First-principles data

the gas-phase dissociative electron attachment e⁻ + EtC≡CEt → CH3CH2CC + C2H5⁻, parent molecule: 3-hexyne by ωB97M-V//ωB97X-D3(BJ) (remark: not checked against measurements) => thermochemical threshold energy at 0 K 5.66 eV
electron-induced heterolytic cleavage Re(O)H → ReO⁺ + H⁻ in the gas phase by PBE0-D3(BJ)//ωB97X-D3(BJ) (remark: not checked against measurements; a ground state's spin is unsure) => thermochemical threshold energy at 0 K 11.00 eV
gas-phase electron-impact dissociative ionization SiH(NH2)2 + e⁻ → NH2⁺ + SiH(NH2) + 2e⁻ by PBE0-D3(BJ)//ωB97X-D3(BJ) (remark: not checked against measurements) => thermochemical threshold energy at 0 K 13.96 eV
gas-phase dissociative attachment (e + GaH(OH)2 → OH + GaH(OH)⁻) by CCSD(T)//ωB97X-D3(BJ) (remark: not checked against measurements) => thermochemical threshold energy at 0 K 3.13 eV
the gas-phase dissociative electron attachment e⁻ + IrMeCl2 → IrMeCl + Cl⁻ by CCSD(T)//ωB97X-D3(BJ) (remark: not checked against measurements; a ground state's spin is unsure) => thermochemical threshold energy at 0 K 0.11 eV
gas-phase ion-pair formation e⁻ + RhCp(CO)(SMe2) → RhCp(SMe2)⁻ + CO⁺ + e⁻ by B2GP-PLYP-D3(BJ)//ωB97X-D3(BJ) (remark: not checked against measurements) => thermochemical threshold energy at 0 K 15.85 eV
gas-phase ion-pair formation e⁻ + Mo(NtBu)2Cl → Mo(NtBu)2⁺ + Cl⁻ + e⁻ by r2SCAN-D4//ωB97X-D3(BJ) (remark: not checked against measurements) => thermochemical threshold energy at 0 K 7.38 eV
the gas-phase ion-pair formation e⁻ + ZrCl3 → ZrCl2⁺ + Cl⁻ + e⁻ by CCSD(T)//ωB97X-D3(BJ) (remark: not checked against measurements) => thermochemical threshold energy at 0 K 9.02 eV
gas-phase dissociative ionization e⁻ + 1,3-C4H6 → C2H3⁺ + C2H3 + 2 e⁻, parent molecule: 1,3-butadiene by B2GP-PLYP-D3(BJ)//ωB97X-D3(BJ) (remark: this method's mean absolute error is over its lab check's limit) => thermochemical threshold energy at 0 K 13.50 eV
gas-phase dissociative ionization e⁻ + Ti(C5Me5)(OMe) → Ti(OMe) + C5Me5⁺ + 2 e⁻ by PBE0-D3(BJ)//ωB97X-D3(BJ) (remark: not checked against measurements; a ground state's spin is unsure) => thermochemical threshold energy at 0 K 10.95 eV
electron-induced heterolytic cleavage YCl2Br → YClBr⁺ + Cl⁻ in the gas phase by PBE0-D3(BJ)//ωB97X-D3(BJ) (remark: not checked against measurements) => thermochemical threshold energy at 0 K 8.27 eV
electron-attachment-induced cleavage of vapor-phase CH2FCH2 into neutral C2H3F and the atomic hydrogen anion, parent molecule: 2-fluoroethyl radical by r2SCAN-D4//ωB97X-D3(BJ) (remark: not checked against measurements) => thermochemical threshold energy at 0 K 0.87 eV
dissociative electron ionisation of an isolated Bi(OH)3 molecule into Bi(OH)2⁺, neutral OH and 2 outgoing electrons by PBE0-D3(BJ)//ωB97X-D3(BJ) (remark: not checked against measurements) => thermochemical threshold energy at 0 K 10.80 eV
gas-phase electron-impact dissociative ionization NiO(OH) + e⁻ → OH⁺ + NiO + 2e⁻ by B2GP-PLYP-D3(BJ)//ωB97X-D3(BJ) (remark: not checked against measurements; spin-contaminated) => thermochemical threshold energy at 0 K 16.71 eV
electron-induced heterolytic cleavage GeO(OH) → Ge(OH)⁺ + O⁻ in the gas phase by PBE0-D3(BJ)//ωB97X-D3(BJ) (remark: not checked against measurements) => thermochemical threshold energy at 0 K 9.61 eV
gas-phase dissociative ionization e⁻ + ZnH(NEt2) → Zn(NEt2)⁺ + H + 2 e⁻ by CCSD(T)//ωB97X-D3(BJ) (remark: not checked against measurements) => thermochemical threshold energy at 0 K 10.77 eV
gas-phase dissociative ionization e⁻ + PhOMe → C7H7O (SMILES [CH2]Oc1ccccc1) + H⁺ + 2 e⁻, parent molecule: anisole by PBE0-D3(BJ)//ωB97X-D3(BJ) => thermochemical threshold energy at 0 K 17.61 eV
gas-phase dipolar dissociation e⁻ + SiCl2(CO) → SiCl2⁻ + CO⁺ + e⁻ by r2SCAN-D4//ωB97X-D3(BJ) (remark: not checked against measurements) => thermochemical threshold energy at 0 K 12.56 eV
gas-phase dissociative ionization e⁻ + GeMe2Br → GeMe2⁺ + Br + 2 e⁻ by ωB97M-V//ωB97X-D3(BJ) (remark: not checked against measurements) => thermochemical threshold energy at 0 K 10.29 eV
gas-phase EI fragmentation SiF2ClBr + e⁻ → [SiFClBr]⁺ + F + 2e⁻ by PBE0-D3(BJ)//ωB97X-D3(BJ) (remark: not checked against measurements) => thermochemical threshold energy at 0 K 14.53 eV
gas-phase dissociative electron attachment e⁻ + TaCl3(NEtMe) → TaCl2(NEtMe)⁻ + Cl by ωB97M-V//ωB97X-D3(BJ) (remark: not checked against measurements; a ground state's spin is unsure) => thermochemical threshold energy at 0 K 3.80 eV
the gas-phase dissociative electron attachment e⁻ + Zn(acac) → Zn + acac⁻, acac: acetylacetonato by r2SCAN-D4//ωB97X-D3(BJ) (remark: not checked against measurements) => thermochemical threshold energy at 0 K -0.84 eV
electron-attachment-induced cleavage of vapor-phase SiF2(NH2)2 into neutral SiF(NH2)2 and the atomic fluorine anion by ωB97M-V//ωB97X-D3(BJ) (remark: not checked against measurements) => thermochemical threshold energy at 0 K 3.77 eV
gas-phase EI fragmentation TaFCl2 + e⁻ → [TaFCl]⁺ + Cl + 2e⁻ by PBE0-D3(BJ)//ωB97X-D3(BJ) (remark: not checked against measurements; a ground state's spin is unsure) => thermochemical threshold energy at 0 K 12.71 eV